Calculated properties

When W at the Σ27 (115)[1-10] symmetric tilt grain boundary in fcc Cu (substituting on the most open Cu site, one solute atom per 1.00 nm²) is calculated with r2SCAN (remark: this method missed its lab check), the segregation energy from a substitutional site in bulk Cu (negative if bound) is -0.42 eV.